Computed values

SiH3OCH3 adsorbate on the Si-terminated (021) surface of ZrSi2 (axis setting c < a < b) / rev-vdW-DF2 / shortest bond from adsorbate O to surface Si: 1.84 Å / shortest bond from adsorbate Si to surface Si: 2.37 Å / shortest bond from adsorbate Si to surface Zr: 2.90 Å / shortest bond from adsorbate H to surface Zr: 2.05 Å / C-H bond length within the adsorbate: 1.10 Å / C-O bond length within the adsorbate: 1.45 Å